First-principles data

formula & symmetry & system & theory & remark & surface energy [J/m²] \\
\hline
(110)-oriented NbTc surface & Pm-3m & - & r²SCAN & - & 2.93 \\
(100)-oriented NbRe2Sb surface & Fm-3m & another termination & r2SCAN+rVV10 & - & 2.97 \\
Nb3Ru5B2 & P4/mbm & (100) surface & r²SCAN & - & 2.99 \\
(001)-oriented Os4Pd2P3 surface & I4/mmm & - & r²SCAN & - & 1.29 \\
(110)-oriented CsCl-type LaIn surface & - & - & r²SCAN & - & 0.83 \\
(0001)-oriented Li3Nd2LuSe2S4 surface & P-3m1 & another termination & r²SCAN & may be polar & 1.00 \\
ScTiRh2 & Fm-3m & (211) surface & r²SCAN & - & 1.82 \\
YB6 & Pm-3m & (111) surface & r²SCAN & - & 1.42 \\
NbMoB2 & Amm2 & (102) surface & r²SCAN & - & 3.34 \\
MgPd2Al2 & P-3m1 & (10-10) surface & r²SCAN & - & 1.23 \\
(0001)-oriented LiNdTeS surface & R-3m & another termination & r²SCAN & may be polar & 0.72 \\
(01-12)-oriented MgAl2Ge2 surface & P-3m1 & - & r²SCAN & - & 0.85 \\
YPt2B2C (yttrium platinum borocarbide) & I4/mmm & (110) face & r²SCAN & - & 1.60 \\
ZrNbC2 & I41/amd & (001) surface & r²SCAN & - & 1.57 \\
(100)-oriented MgOsSi surface & Pnma & - & r²SCAN & - & 1.82 \\
Ti2MoAl & I4/mmm & (101) surface & r²SCAN & - & 2.43 \\
(103)-oriented CeRu2B2C surface & I4/mmm & - & r²SCAN & - & 1.95 \\
(111)-oriented TiMoB2 surface & Amm2 & - & r²SCAN & - & 3.21 \\
NbReOs2 & Cmcm & (010) surface & r²SCAN & - & 2.62 \\
(210)-oriented orthorhombic calcium dichloride surface & Pnnm & - & r²SCAN & - & 0.31 \\
(0001)-oriented LiIr surface & P-6m2 & another termination & PBE & - & 1.68 \\
LaMgIn & P-62m & (11-21) surface & r²SCAN & - & 0.94 \\
(110)-oriented B2 ruthenium monoaluminide surface & Pm-3m & - & r²SCAN & - & 2.44 \\
NiCu6Sn2 & P3m1 & (10-10) surface, no spin & r²SCAN & - & 1.16 \\